Compound & Space group & System & Theory & Remark & H − H(P42/mmc) [meV per atom] \\
\hline
cubic FTi & Fm-3m, #225 & P = 10 GPa & PBE & doubtful: it includes the strain energy of another functional's geometry & 450.3 \\